{"compound": "CsGeH", "space_group": "P21/m, monoclinic", "method": "HSE03", "computed lowest direct band-gap energy E_dir [eV]": 1.279}